First-principles data

Compound & System & Functional & Remark & Result \\
\hline
polar o-phase HfO2 with Zr replacing 50% of the cations plane by plane, in adjacent cation planes normal to its a axis & stress: 0, cell: Hf16Zr16O64, polarization reversal path: lowest found without constraints, formula units switched: 32 & LDA & not checked against measurements & polarisation switching barrier 53.9 meV per formula unit \\
polar orthorhombic (Pca21) HfO2 with Sr on 3.12% of the cation sites and compensating vacancies on 1.56% of the O sites & (001) film at 0% biaxial strain, one quasi-random Hf31SrO63 cell, uniform polarization reversal with oxygen crossing the cation planes, through Pbcm & LDA & not checked against measurements & polarisation switching barrier 160.1 meV per formula unit; total energy change on polarization reversal with the dopant configuration frozen -0.2 meV per formula unit; ½ΔP on switching, c-axis component 65.4 μC/cm2 \\
Pca2₁ HfO2 with 6.25% Ti on the cation sites & (001) film, -3% biaxial strain, Hf30Ti2O64 SQS cell, homogeneous polarization switching via Pbcm with O crossing the cation planes & r2SCAN & not checked against measurements & polarisation switching barrier 118.9 meV per formula unit; total energy change on polarization reversal with the dopant configuration frozen 0.1 meV per formula unit; ½ΔP on switching, c-axis component 66.5 μC/cm2 \\
polar orthorhombic (Pca21) Hf0.5Zr0.5O2 with Mg on 3.12% of the cation sites and compensating vacancies on 1.56% of the O sites & (111) film at +1% biaxial strain, one quasi-random Zr16Hf15MgO63 cell, uniform polarization reversal with oxygen crossing the cation planes, through Pbcm & r²SCAN+rVV10 & not checked against measurements & polarisation switching barrier 150.8 meV per formula unit; total energy change on polarization reversal with the dopant configuration frozen -0.1 meV per formula unit; ½ΔP on switching, c-axis component 67.7 μC/cm2; out-of-plane component of the spontaneous polarization (P_s) 39.0 μC/cm2 \\
vacancy-compensated Sc-doped Pca2₁ Hf0.5Zr0.5O2, Sc on 6.25% of cation sites and vacancies on 1.56% of O sites & (001) film, -2% biaxial strain, Hf15Zr15Sc2O63 SQS cell, homogeneous polarization switching via Pbcm with O crossing the cation planes & PBEsol & not checked against measurements & polarisation switching barrier 130.9 meV per formula unit; total energy change on polarization reversal with the dopant configuration frozen 2.2 meV per formula unit; ½ΔP on switching, c-axis component 65.8 μC/cm2 \\
wurtzite Al0.83Sc0.17N with 2.08% La on the cation sublattice & zero external stress, single Al39Sc8LaN48 SQS cell, lowest-lying free (unconstrained) switching path found, 48-f.u. cell & r2SCAN & not checked against measurements & polarisation switching barrier 69.2 meV per formula unit \\
polar orthorhombic Hf0.5Zr0.5O2 doped with 6.25% Y (cation-site basis) with both compensating (1.56%) and uncompensated (3.12%) vacancies on the O sites & stress-free, single Hf15Zr15Y2O61 special quasirandom structure, collective polarization reversal through the nonpolar tetragonal intermediate & HSE06 on r²SCAN+rVV10 geometries & not checked against measurements & polarisation switching barrier 41.0 meV per formula unit \\
vacancy-compensated Cd-doped Pca2₁ ZrO2, Cd on 6.25% of cation sites and vacancies on 3.12% of O sites & zero external stress, single Zr30Cd2O62 SQS cell, lowest-lying free (unconstrained) switching path found, 32-f.u. cell & PBEsol & not checked against measurements & polarisation switching barrier 29.0 meV per formula unit \\
Pca2₁ ZrO2 with 6.25% Ti on the cation sites & (111) epitaxial film, biaxial strain of -2%, alloy modelled by one Zr30Ti2O64 SQS, spatially uniform switching via a tetragonal structure & PBEsol & not checked against measurements & polarisation switching barrier 29.6 meV per formula unit; total energy change on polarization reversal with the dopant configuration frozen -1.6 meV per formula unit; ½ΔP on switching, c-axis component 58.6 μC/cm2 \\
vacancy-compensated Ni-doped Pca2₁ Hf0.5Zr0.5O2, Ni on 6.25% of cation sites and vacancies on 3.12% of O sites & zero external stress, single Hf15Zr15Ni2O62 SQS cell, lowest-lying free (unconstrained) switching path found, 32-f.u. cell & HSE06 on r²SCAN+rVV10 geometries & not checked against measurements; an electronic state is unsure & polarisation switching barrier 26.8 meV per formula unit \\
Pca2₁ Hf0.5Zr0.5O2 & (111) epitaxial film, -1% biaxial strain, alloy modeled by one Hf16Zr16O64 SQS, polarization reversal of 32 formula units along the lowest path found without constraints & PBEsol & not checked against measurements & polarisation switching barrier 36.6 meV per formula unit \\
polar o-phase ZrO2:Ge (12.5% of cations) with the Ge atoms clustered on neighbouring sites & uniform P → −P switching, polar ↔ spacer layer conversion, unstressed Zr28Ge4O64 cell & PBEsol & not checked against measurements & polarisation switching barrier 17.4 meV per formula unit; total energy change on polarization reversal with the dopant configuration frozen 5.1 meV per formula unit; ½ΔP on switching, c-axis component 38.0 μC/cm2 \\
vacancy-compensated Mg-doped Pca2₁ HfO2, Mg on 3.12% of cation sites and vacancies on 1.56% of O sites & (111) epitaxial film, biaxial strain of -3%, alloy modelled by one Hf31MgO63 SQS, spatially uniform switching via a tetragonal structure & HSE06 on r²SCAN+rVV10 geometries & not checked against measurements & polarisation switching barrier 25.5 meV per formula unit \\
wurtzite Al0.75Sc0.25N with 8.33% La on the cation sublattice & zero external stress, single Al32Sc12La4N48 SQS cell, lowest-lying free (unconstrained) switching path found, 48-f.u. cell & r²SCAN+rVV10 & not checked against measurements & polarisation switching barrier 59.9 meV per formula unit \\
Pca2₁ ZrO2 & coherent (nucleation-free) switching via the tetragonal phase, (111) film, +3% biaxial strain & HSE06 on r²SCAN+rVV10 geometries & not checked against measurements; the tetragonal structure is no minimum here, so the path may pass by others & polarisation switching barrier 12.8 meV per formula unit \\
polar orthorhombic Hf0.5Zr0.5O2 whose cation sites are 6.25% Gd and 3.12% Ce, with 1.56% of the O sites vacant to compensate & all stresses relaxed to zero, one SQS model Zr15Hf14Gd2CeO63, homogeneous (not domain-wall) switching with polar and spacer layers swapped & HSE06 on r²SCAN+rVV10 geometries & not checked against measurements & polarisation switching barrier 42.0 meV per formula unit \\
Pca2₁ HfO2 with 75% Zr on the cation sites & stress-free, single Zr24Hf8O64 special quasirandom structure, collective polarization reversal through the nonpolar tetragonal intermediate & r²SCAN+rVV10 & not checked against measurements & polarisation switching barrier 51.6 meV per formula unit; total energy change on polarization reversal with the dopant configuration frozen 0.0 meV per formula unit; ½ΔP on switching, c-axis component 53.7 μC/cm2 \\
vacancy-compensated Al-doped Pca2₁ Hf0.5Zr0.5O2, Al on 6.25% of cation sites and vacancies on 1.56% of O sites & (111) epitaxial film, biaxial strain of -1%, alloy modelled by one Hf15Zr15Al2O63 SQS, spatially uniform switching where the spacer layers turn polar and the polar layers turn into spacers & HSE06 on r²SCAN+rVV10 geometries & not checked against measurements & polarisation switching barrier 28.3 meV per formula unit \\
polar orthorhombic (Pca21) ZrO2 with Ga on 6.25% of the cation sites and compensating vacancies on 1.56% of the O sites & stress-free, one quasi-random Zr30Ga2O63 cell, uniform polarization reversal with the polar and spacer layers swapping roles & LDA & not checked against measurements & polarisation switching barrier 31.3 meV per formula unit; total energy change on polarization reversal with the dopant configuration frozen 24.8 meV per formula unit; ½ΔP on switching, c-axis component 46.4 μC/cm2 \\
wurtzite Al0.75Sc0.25N with Ca on 4.17% of the cation sites and Zr on 4.17% of the cation sites & stress-free, one quasi-random Al32Sc12Zr2Ca2N48 cell, uniform polarization reversal through the layered hexagonal structure & r2SCAN & not checked against measurements & polarisation switching barrier 111.7 meV per formula unit; total energy change on polarization reversal with the dopant configuration frozen 18.8 meV per formula unit; ½ΔP on switching, c-axis component 110.2 μC/cm2 \\
polar orthorhombic (Pca21) ZrO2 with Ba on 3.12% of the cation sites and compensating vacancies on 1.56% of the O sites & (001) film at 0% biaxial strain, one quasi-random Zr31BaO63 cell, uniform polarization reversal with the polar and spacer layers swapping roles & HSE06 on r²SCAN+rVV10 geometries & not checked against measurements & polarisation switching barrier 49.1 meV per formula unit \\
polar orthorhombic (Pca21) ZrO2 with Y on 12.5% of the cation sites and Nb on 12.5% of the cation sites & stress-free, one quasi-random Zr24Y4Nb4O64 cell, uniform polarization reversal with oxygen crossing the cation planes, through Pbcm & r2SCAN & not checked against measurements & polarisation switching barrier 127.9 meV per formula unit; total energy change on polarization reversal with the dopant configuration frozen 0.7 meV per formula unit; ½ΔP on switching, c-axis component 69.2 μC/cm2 \\
vacancy-compensated Sc-doped Pca2₁ ZrO2, Sc on 6.25% of cation sites and vacancies on 1.56% of O sites & (111) film, +2% biaxial strain, Zr30Sc2O63 SQS cell, homogeneous polarization switching via Pbcm with O crossing the cation planes & r²SCAN+rVV10 & not checked against measurements & polarisation switching barrier 147.2 meV per formula unit; total energy change on polarization reversal with the dopant configuration frozen -3.1 meV per formula unit; ½ΔP on switching, c-axis component 70.3 μC/cm2; out-of-plane component of the spontaneous polarization (P_s) 39.9 μC/cm2 \\
polar orthorhombic (Pca21) HfO2 with Ca on 3.12% of the cation sites and compensating vacancies on 1.56% of the O sites & (111) film at 0% biaxial strain, one quasi-random Hf31CaO63 cell, lowest unconstrained path found for polarization reversal in 32 formula units & LDA & not checked against measurements & polarisation switching barrier 53.7 meV per formula unit \\
polar orthorhombic (Pca21) ZrO2 with Y on 6.25% of the cation sites, compensating vacancies on 1.56% of the O sites and uncompensated vacancies on 3.12% of the O sites & stress-free, one quasi-random Zr30Y2O61 cell, uniform polarization reversal through the tetragonal structure & PBEsol & not checked against measurements & polarisation switching barrier 47.0 meV per formula unit; total energy change on polarization reversal with the dopant configuration frozen 31.1 meV per formula unit; ½ΔP on switching, c-axis component 49.3 μC/cm2 \\
Pca2₁ HfO2 with 18.8% Sn on the cation sites & stress-free, single Hf26Sn6O64 special quasirandom structure, collective polarization reversal through the Pbcm intermediate with oxygen crossing the cation planes & PBEsol & not checked against measurements & polarisation switching barrier 164.2 meV per formula unit; total energy change on polarization reversal with the dopant configuration frozen 1.2 meV per formula unit; ½ΔP on switching, c-axis component 73.2 μC/cm2 \\
wurtzite AlN with 33.3% Lu on the cation sublattice & (0001) epitaxial film, +1% biaxial strain, alloy modeled by one Al32Lu16N48 SQS, polarization reversal of 48 formula units along the lowest path found without constraints & PBEsol & not checked against measurements & polarisation switching barrier 47.2 meV per formula unit \\
wurtzite GaN with Mg on 16.7% of the cation sites and Ti on 16.7% of the cation sites & stress-free, one quasi-random Ga32Mg8Ti8N48 cell, lowest unconstrained path found for polarization reversal in 48 formula units & PBEsol & not checked against measurements & polarisation switching barrier 87.0 meV per formula unit \\
Pca2₁ Hf0.25Zr0.75O2 with 3.12% Ce on the cation sites & stress-free, single Zr24Hf7CeO64 special quasirandom structure, collective polarization reversal through the Pbcm intermediate with oxygen crossing the cation planes & PBEsol & not checked against measurements & polarisation switching barrier 141.3 meV per formula unit; total energy change on polarization reversal with the dopant configuration frozen -0.2 meV per formula unit; ½ΔP on switching, c-axis component 67.3 μC/cm2 \\
polar orthorhombic HfO2 doped with 6.25% Y (cation-site basis) with both compensating (1.56%) and uncompensated (1.56%) vacancies on the O sites & stress-free, single Hf30Y2O62 special quasirandom structure, collective polarization reversal through the nonpolar tetragonal intermediate & HSE06 on r²SCAN+rVV10 geometries & not checked against measurements & polarisation switching barrier 66.9 meV per formula unit \\
vacancy-compensated Ga-doped Pca2₁ Hf0.5Zr0.5O2, Ga on 6.25% of cation sites and vacancies on 1.56% of O sites & (001) epitaxial film, biaxial strain of -1%, alloy modelled by one Hf15Zr15Ga2O63 SQS, spatially uniform switching where the spacer layers turn polar and the polar layers turn into spacers & r2SCAN & not checked against measurements & polarisation switching barrier 44.6 meV per formula unit; total energy change on polarization reversal with the dopant configuration frozen 24.0 meV per formula unit; ½ΔP on switching, c-axis component 46.6 μC/cm2 \\
Ca and Hf co-doped wurtzite GaN (8.33% and 8.33% of cation sites, respectively) & σ = 0, Ga40Ca4Hf4N48 SQS (one configuration), homogeneous P reversal, wurtzite → h-BN-like → inverted wurtzite & r2SCAN & not checked against measurements & polarisation switching barrier 349.6 meV per formula unit; total energy change on polarization reversal with the dopant configuration frozen 13.3 meV per formula unit; ½ΔP on switching, c-axis component 123.1 μC/cm2 \\